Computed values

As1 Bi1 Hg1 Sn1 in I212121 by optB86b-vdW (remark: doubtful: it includes the strain energy of another functional's geometry) -> ΔH_mix relative to HgSnAs2 (I-42d) and HgSnBi2 (I-42d) 23.80 meV per atom